Computed values

compound & space group & system & method & remark & result \\
\hline
the aqueous cleavage of the Ge-Si bond of GeHF2-SiH3 (a cluster model of SiGe) by OH⁻ & - & 3 further explicit waters, etchant at 1 mol/L, associative path & DLPNO-CCSD(T)/CBS//B3LYP-D4 plus ωB97M-V/SMD solvation & this method missed its lab check; rough, as its top isn't a saddle; ωB97M-V's barriers for Ge and SiGe are far above those from measured etch rates & Gibbs energy barrier at 25 °C (largest rise from the reactants or any minimum reached first) 129.3 kJ/mol; log10 of the Eyring rate per bond in s⁻¹ (25 °C, 1 mol/L of etchant) -9.9 \\
arsenic replacing one silicon atom in the topmost atomic plane of the cobalt/silicon-terminated (100) surface of CoSi & - & - & rev-vdW-DF2 & - & height of As above the clean surface's top atoms 0.29 Å; displacement of As from the lattice site 0.30 Å; distance from As to the nearest Co 2.38 Å; distance from As to the nearest Si 2.83 Å; Bader charge of As -0.15 e; largest displacement of a host atom 0.06 Å \\
monoclinic HfO2 & #14 & sulfur–fluorine complex (S_O–F_O), defect charge +1, O site with CN = 3, host d(O–Hf) = 2.04–2.14 Å & DFT-r2SCAN & - & Bader charge of Hf (one atom 2.9 Å from the defect's centre) 2.66 e; Bader charge of Hf (one atom 3.0 Å from the defect's centre) 2.59 e; Bader charge of O (one atom 3.3 Å from the defect's centre) -1.30 e; Bader charge of O (one atom 3.5 Å from the defect's centre) -1.34 e; Bader charge of O (mean over 2 atoms 3.6 Å from the defect's centre) -1.29 e; Bader charge of O (mean over 2 atoms 3.7 Å from the defect's centre) -1.35 e \\
the reaction Ta(CH3)2* → Ta(CH2)(CH3)* + H* on Si-terminated TaSi2(10-12) & - & - & harmonic transition-state theory on optB88-vdW//rev-vdW-DF2 & the same calculation in rev-vdW-DF2 missed its lab check on barriers; the barrier may be too low, as DFT didn't follow the whole path & log10 of the forward rate constant in s⁻¹ (200 °C) 5.8; log10 of the forward rate constant in s⁻¹ (300 °C) 7.1; log10 of the forward rate constant in s⁻¹ (400 °C) 8.0; log10 of the backward rate constant in s⁻¹ (300 °C, per site at unit coverages) 3.2 \\
beta-Si3N4 (0001) surface bearing 6.0 NH2 and 6.0 NH per nm² & - & etch step (*N)Si(OH)3 + HF(g) → *NH + SiF(OH)3(g) (HF breaking the last Si-N back bond; once the site has reacted with 2 H2O), surface area of 1.50 nm² per cell & rev-vdW-DF2//r2SCAN+rVV10 & not checked against measurements & adsorption energy before reaction (negative if bound) -0.92 eV; reaction energy (from the separated reactants to the separated products) -0.52 eV; reaction energy (from the separated reactants to the adsorbed products, before desorption) -1.69 eV; desorption energy of the gaseous product 1.18 eV \\
SnO2 (P42/mnm) heavily doped with As to 1.1×10²¹ cm⁻³ (4.17% substitution of Sn) & - & neutral dopants on a regular lattice, r2SCAN cell of the dopant-free crystal, SOC off & DFT-r2SCAN & the same calculation in HSE06 missed its lab check & rise of the absorption edge (undoped host with as many electrons in rigid bands) 1.486 eV; optical effective mass (undoped host with as many electrons in rigid bands) 0.405 m_e; unscreened plasma energy (undoped host with as many electrons in rigid bands) 1.98 eV \\
amorphous In-Ga-Zn-O (In:Ga:Zn = 5:1:6) & - & O atom (bonded to 1 In, 1 Ga and 2 Zn; 2.61 Å from the defect) at an O vacancy holding one H (charge -1; as H on metal; the missing O was bonded to 2 In and 2 Zn; nearest metals Zn at 1.9 Å, In at 2.1 Å, In at 2.1 Å, Zn at 2.5 Å and In at 3.2 Å) & DFT-r2SCAN & not checked against measurements; a learned potential made the glass; it may ionize in a larger cell; metals trap two of the electrons, and in HSE06 such forms are almost never as stable as charge +1; without the cell's charged background, about 0.2 eV higher per unit of positive charge; with the core hole its sign may differ & initial-state O 1s binding-energy shift (relative to its element's mean in the defect-free film) 0.88 eV; initial-state O 1s binding-energy shift (relative to the same atom without the defect) 0.49 eV \\
Be-Si co-doped wurtzite GaN with 25% Be and 25% Si on the cation sites & - & cell and ions relaxed to zero stress, single Ga24Be12Si12N48 SQS cell & DFT-PBEsol & not checked against measurements & electromechanical coupling kt² 0.9 % \\
Al1 Hf1 & #63 & hafnium vacancy (V_Hf) & r2SCAN + dilute-defect thermodynamics & this method missed its lab check on diffusion in compounds & effective (Arrhenius) formation energy at 300 °C (stoichiometric crystal) 3.03 eV; effective (Arrhenius) formation energy at 300 °C (0.2 at.% excess Al) 2.36 eV; effective (Arrhenius) formation energy at 300 °C (0.2 at.% excess Hf) 3.70 eV \\
clean (100) surface of TiN & - & reaction RuCp2 → C10H9Ru* + H* (by C-H scission, on the surface's metal atoms; RuCp2 = bis(cyclopentadienyl)ruthenium) at a full inhibitor layer of 3-hexyne (bound by hexyne → C6H9* + ½ H2; 2.8 per nm²), less one molecule per cell,, 1.78 nm² slab cell, gas phase at 10 Pa & transition-state theory on r2SCAN+rVV10 & not checked against measurements; with estimated vibrations & Arrhenius activation energy of the reaction from the adsorbed state (250 °C) 1.55 eV; log10 of the prefactor of the reaction from the adsorbed state in s⁻¹ (250 °C) 12.8; log10 of the rate constant of the reaction from the adsorbed state in s⁻¹ (250 °C) -2.2; log10 of the reverse rate constant in s⁻¹ (250 °C) 5.2; log10 of the reaction probability per collision (250 °C) -10.6 \\
Si-doped tetragonal HfO2 (P42/nmc) with 12.5% of the cation sites substituted & - & cell and ions relaxed to zero stress, single Hf28Si4O64 SQS cell & DFT (LDA) & not checked against measurements; the tetragonal cell is distorted, and is tetragonal only on average & shortest edge of the pseudocubic cell 4.964 Å; middle edge of the pseudocubic cell 4.980 Å; longest edge of the pseudocubic cell 5.149 Å \\
amorphous InGaZnO4 (cooled at 270 K/ps) & - & Zn atom (bonded to 4 O; 3.04 Å from the defect) at interstitial H (charge -1; as H on metal; nearest metals In at 1.7 Å, Zn at 3.0 Å, Ga at 3.2 Å, Zn at 3.4 Å and Zn at 3.5 Å) & DFT-r2SCAN & not checked against measurements; a learned potential made the glass; usually not the lowest form at this charge; without the cell's charged background, about 0.2 eV higher per unit of positive charge; with the core hole its sign may differ & initial-state Zn 1s binding-energy shift (relative to its element's mean in the defect-free film) 0.08 eV; initial-state Zn 1s binding-energy shift (relative to the same atom without the defect) -0.05 eV \\
Al1 Ni3 & #221 & oxygen interstitial migration & r2SCAN+rVV10 on rescaled r2SCAN geometries & not checked against measurements; run without spin, though r2SCAN would give the crystal moments & migration barrier for diffusion in three dimensions (without zero-point energy) 0.89 eV; migration barrier for diffusion in three dimensions (with zero-point energy from r2SCAN) 0.89 eV \\
neutral O atom interacting with a neutral F atom in vacuum & - & b = 0 trajectory on the lowest electronic state found, as a function of relative translational energy & scalar-relativistic PBE0 & not checked against measurements & distance of closest approach (at 3000 eV) 0.1465 Å \\
reaction Ni(acac)2* → Ni(CH3C(O)CC(CH3)O)(acac)* + H* on Al/Ni-terminated NiAl(110) precovered with 2.4 CH3 per nm² & - & 1.64 nm² cell, acac: acetylacetonate & rev-vdW-DF2 & this method missed its lab check on clean surfaces' barriers; any barrier to entering the layer is left out & energy of the transition state relative to the gas-phase reactant 0.06 eV \\
the gas-phase dissociative electron attachment e⁻ + GeF3(OH) → GeF2(OH) + F⁻ & - & - & r2SCAN-D4//ωB97X-D3(BJ) & not checked against measurements & thermochemical threshold energy at 0 K 1.93 eV \\
Mg-Ti co-doped wurtzite Al0.67Sc0.33N with 2.08% Mg and 2.08% Ti on the cation sites & - & cell and ions relaxed to zero stress, single Al30Sc16TiMgN48 SQS cell & DFT-r2SCAN & the same calculation in r2SCAN+rVV10 missed its lab check & optical permittivity perpendicular to c 5.03; optical permittivity along c 5.30 \\
In1 P1 & #216 & tensile loading in the [221] direction, uniaxial stress state & HSE06 on r2SCAN geometries & the same calculation in r2SCAN missed its lab check & ideal tensile strength (estimated at r2SCAN's peak strain) 12.7 GPa \\
H-covered Si(001)-2×1 & - & neutral Ge atom on Si's site, 2.36 nm² cell & r2SCAN+rVV10 & this method missed its lab check & segregation energy from the ninth atomic layer to the sixth atomic layer (negative if favourable) 0.00 eV \\
h-BN & - & zirconium substitutional on boron (Zr_B) & r2SCAN+rVV10 & the spin is unsure & unpaired electrons (charge +1) 0.0; unpaired electrons (charge 0) 1; unpaired electrons (charge -1) 2; local moment on the Zr atom (charge 0, in its PAW sphere) 0.44 μB; local moment on the Zr atom (charge -1, in its PAW sphere) 0.69 μB \\
gas-phase dissociative electron attachment e⁻ + InMe2(NSi2H6) → InMe(NSi2H6) + CH3⁻ & - & - & CCSD(T)//ωB97X-D3(BJ) & not checked against measurements & thermochemical threshold energy at 0 K 2.65 eV \\
clean NiSi(010) (Pnma setting, b the shortest axis) & - & Ti atom (bonded to 4 Cl, and to Si of the surface) of intact adsorbed TiCl4, coverage = 0.89/nm2 & r2SCAN ΔSCF on r2SCAN+rVV10 geometries & not checked against measurements; the thin slab distorts; the surface is metastable, as it has a lower form; may be in another magnetic state; at best metastable, as a reacted form is lower; less sure for a transition metal in a compound & core-level Ti 2p3/2 binding-energy shift (relative to Ti bonded to 4 Cl in gaseous TiCl4, after adding the adsorbate-free surface's work function) -6.56 eV; initial-state part of the Ti 2p3/2 shift (relative to Ti bonded to 4 Cl in gaseous TiCl4, after adding the adsorbate-free surface's work function) -1.07 eV; final-state (screening) part of the Ti 2p3/2 shift (relative to Ti bonded to 4 Cl in gaseous TiCl4, after adding the adsorbate-free surface's work function) -5.49 eV \\
[SnCl2(H2O)2]⁰(aq) & - & see-saw coordination, S = 0 state & ωB97M-V/SMD//B3LYP-D4 with 12 explicit outer waters & - & total intrinsic atomic orbital charge on the outer waters 0.06 e \\
amorphous In-Ga-Zn oxide (In:Ga:Zn = 1:1:2) & - & Zn atom (neighbours O at 1.88, 1.88 and 1.97 Å; nearest metal Zn at 2.84 Å; 2.76 Å from the defect) at an O vacancy (charge +2; the missing O was bonded to 1 In and 3 Zn; nearest metals In at 2.1 Å, Zn at 2.3 Å, Zn at 2.5 Å, Zn at 2.8 Å and Ga at 3.4 Å) & HSE06 ΔSCF on r2SCAN geometries & not checked against measurements; a learned potential made the glass; without the cell's charged background, about 0.2 eV higher per unit of positive charge & core-level Zn 2p binding-energy shift (relative to its element's mean in the defect-free film) 0.74 eV \\
dipolar dissociation (DD) channel e + C2H5I → H⁻ + [CH2ICH2]⁺ + e (gas phase, rearranged cation) & - & parent molecule: iodoethane & CCSD(T)//ωB97X-D3(BJ) & not checked against measurements & thermochemical threshold energy at 0 K 10.68 eV \\
CH3C(CH)(O)C(CH)CH2 on Ru(10-11) & - & - & optB88-vdW//rev-vdW-DF2 & the same calculation in rev-vdW-DF2 missed its lab check & formation energy (against CH4(g), H2O(g) and H2(g)) 4.88 eV \\
aqueous oxidation of the Si-Si bond of SiH2(SiH3)-SiH3 (a cluster model of silicon) by H2O2 with H3O⁺ & - & microsolvated by 3 additional waters, 1 M etchant with its components preassociated, oxidation in a single step & ωB97M-V/SMD//B3LYP-D4 & this method missed its lab check & Gibbs energy of the reactant complex relative to the separated reactants (25 °C) 23.0 kJ/mol; Gibbs energy of the product complex relative to the separated reactants (25 °C) -472.6 kJ/mol \\
F2 on the bare RuAl(110) surface & - & coverage 1.00 per nm², reacted: split into 2 × F (on Al and Ru), 1 F-F bond opened & RPBE & the same calculation in r2SCAN+rVV10 missed its lab check & reactive adsorption energy from the gas (negative if exothermic) -6.57 eV \\
clean Mo(110) surface & - & tricarbonyl(cycloheptatriene)molybdenum adsorbed on a full inhibitor layer of aniline (bound by aniline → C6H6N* + ½ H2; 2.6 per nm²), 1.54 nm² slab cell, gas phase at 10 Pa & transition-state theory on rev-vdW-DF2//r2SCAN+rVV10 & not checked against measurements; its electronic state is in doubt; with estimated vibrations & log10 of the equilibrium fractional coverage by the intact molecule, ignoring reactions (250 °C) -8.9 \\
NaCl-type Zn0.67Mg0.33O with Ti on 2.08% of cation sites, compensated by 2.08% cation-site vacancies & - & cell and ions relaxed to zero stress, single Zn30Mg16TiO48 SQS cell & r2SCAN+rVV10 & this method missed its lab check & energy relative to the wurtzite phase -20.3 meV per formula unit \\
β-SiC & - & platinum substitutional on carbon (Pt_C) & r2SCAN with HSE06 band edges & spin-orbit coupling matters here, and is left out; less sure for a partly filled d or f shell; a charge may not be stable & transition level above valence band (+2/+1) 1.89 eV; transition level below conduction band (+2/+1) 0.33 eV; transition level above valence band (+1/0) 2.13 eV; transition level below conduction band (+1/0) 0.09 eV \\
TiCl3⁻ formation from gaseous TiCl3(NH3) by electron-induced dipolar dissociation with loss of NH3⁺ & - & - & ωB97M-V//ωB97X-D3(BJ) & not checked against measurements & thermochemical threshold energy at 0 K 9.23 eV \\